{"formula": "NaNi6Ge4", "sg": "P-6m2, No. 187", "xc": "r2SCAN", "r²SCAN adsorption energy difference ΔE_H − ΔE_CO [eV]": 1.45}